Computed values

[r2SCAN+rVV10] Ag3AlTe4 [I-42m]: bulk modulus K = 50 GPa
[HSE06 hybrid DFT] Ta2Sr2O7 [#63]: theoretical direct gap E_g^dir = 4.46 eV, theoretical E_g^SOC = 4.43 eV, theoretical smallest same-k valence-to-conduction gap with SOC = 4.43 eV; vs expt.: band gap = 4.6 eV (powder)
[r2SCAN+U] BaMnTcO6 [P312]: average manganese spin moment with its induced spin polarisation included = 3 Bohr magnetons, average technetium spin moment with its induced spin polarisation included = 1 Bohr magnetons
[r2SCAN meta-GGA] InPdMg6 [#123]: minimum Mg–Mg interatomic distance = 2.93 Å, d_NN(Mg–Pd) = 2.93 Å, d_NN(Mg–In) = 3.07 Å
[r2SCAN meta-GGA] Ca2Ir2Ge2C [C2/m]: volume = 18.2 Å^3/atom
[r2SCAN meta-GGA] AlCe2Ge6 [#12]: Bader volume averaged over Ce sites = 21.6 Å³, Bader volume averaged over Al sites = 8.9 Å³, Bader volume averaged over Ge sites = 23.4 Å³
[r2SCAN+rVV10 shifted to the HSE06 gap] ScCsGeBr6 [#149]: photon energy at which the direct absorption coefficient reaches 1 μm⁻¹ = 3.87 eV, theoretical absorption threshold measured from the band-gap energy = 0.02 eV, photon energy at which the direct absorption coefficient reaches 10 μm⁻¹ = 3.87 eV, direct-transition absorption coefficient α(589 nm) = 0.00 per μm, ideal solar cell efficiency for a 0.5 μm thick absorber with direct absorption only = 0.1 %
[r2SCAN+U] Cu2GaCrO4 [P-3m1]: second-order elastic constant C11 = 250 GPa, second-order elastic constant C12 = 86.7 GPa, second-order elastic constant C13 = 121 GPa, second-order elastic constant C33 = 505 GPa, second-order elastic constant C44 = 32.3 GPa, second-order elastic constant C14 = 3.3 GPa